Calculated properties

| formula | space group | case | theory | remark | result |
|---|---|---|---|---|---|
| CuRb$_4$KO$_2$Se | P4/mmm, No. 123 | - | GW (G₀W₀@r2SCAN) | - | calculated minimum direct energy gap 2.246 eV |
| HgLiRbF$_6$ | P312, No. 149 | - | HSE06 | - | V/N 17.7 Å³ per atom |
| TiSi$_3$C$_4$ | Pmm2, No. 25 | biaxially strained by +0.5% in the (001) plane | DD-r2SCANH | - | calculated minimum direct energy gap 2.420 eV |
| Ga$_3$Os | P4$_2$/mnm, No. 136 | - | PBEsol | - | V/N 17.7 Å³ per atom |
| Ni$_4$Co | Immm, No. 71 | - | LDA | - | electronic DOS in a window of about ±0.2 eV centered on the Fermi energy 1.372 states/eV per atom; spin polarization near E$_F$ -74.99 %; highest spin moment of any atom 1.657 μB |
| Cd$_2$CaSb$_2$ | P$\bar{3}$m1, No. 164 | pressurized to 8 GPa | r2SCAN | doubtful | low-frequency dielectric constant 18.3 |
| LuAsO$_4$ | I4$_1$/a, No. 88 | - | HSE06 | - | lattice parameter a 4.941 Å; unit-cell parameter c 11.07 Å; crystallographic density D$_x$ 7.716 g cm⁻³; average nearest-neighbour interatomic distance 1.793 Å; mean interatomic distance between lutetium and its 8 nearest neighbouring atoms 2.332 Å |
| HgSc4As4S | R3m | - | MACE-MPA-0 (machine-learned potential) | - | E$_{form}$ -0.77 eV per atom |
| PbSe$_2$ | I4/mcm, No. 140 | ε_[100] = -0.75%, uniaxial | GFN1-xTB (tight binding) | - | frequency of the lowest Γ-point optical mode (negative values denote imaginary frequencies) 31.87 cm-1 |
| CoB | Pnma, No. 62 | biaxially strained by -1.5% in the (010) plane | r2SCAN | - | maximum first-shell bond length around boron 2.126 Å; ε$_⊥$ (normal to the (010) plane) 1.373 % |
| Al$_2$GaP$_2$As | Imm2, No. 44 | - | HSE06 | - | calculated VBM–CBM gap 2.14 eV |
| Al$_4$Ni$_2$IrPt | Pmm2, No. 25 | - | LDA | - | V/N 12.6 Å³ per atom |
| Ta2NbB4 | Immm | - | PBEsol | - | frequency of the lowest Γ-point optical mode (negative values denote imaginary frequencies) 157.0 cm-1; total EPC strength λ 0.327; electronic MFP λ$_e$ (T = 300 K) 12.41 nm |
| AgYSr$_2$Te$_4$ | P2/m, No. 10 | - | optB88-vdW | - | V/N 33.5 Å³ per atom |
| Al$_4$AuRu$_3$ | Pmmm, No. 47 | - | r2SCAN+SOC | - | calculated VBM–CBM gap 0.00 eV |
| Ga$_2$InP$_3$ | P6$_3$mc, No. 186 | - | r2SCAN+SOC | - | E$_{form}$ -0.43 eV per atom |
| SrAgZn | Imm2 | - | PBEsol | - | V/N 23.6 Å³ per atom |
| Zn$_3$MgSeTe$_3$ | R3m, No. 160 | - | HSE06 | - | calculated minimum direct energy gap 2.311 eV |
| B3GaN4 | P3m1 | - | r2SCAN | - | lattice parameter a 2.707 Å; unit-cell parameter c 9.049 Å; crystallographic density D$_x$ 4.574 g cm⁻³; average nearest-neighbour interatomic distance 1.583 Å |
| PtNiIr$_{10}$ | I4/mmm, No. 139 | - | HSE06 | - | calculated VBM–CBM gap 0.00 eV |
| Pd$_5$MgTe | P4/mmm, No. 123 | - | r2SCAN | - | V/N 17.0 Å³ per atom |
| GaCs$_2$Cl$_5$ | I4mm, No. 107 | - | r2SCAN+D4 | - | V/N 33.9 Å³ per atom |
| InAuHf | F$\bar{4}$3m, No. 216 | - | r2SCAN | - | electron band mass 0.36 m₀ |
| AuNaK$_2$O | P4/mmm, No. 123 | - | HSE06 | - | calculated VBM–CBM gap 1.81 eV |